Within r2SCAN meta-GGA, NbRe2 in I4/mmm, #139 is found to have a bulk resistivity at room temperature of 14.8 μΩ cm.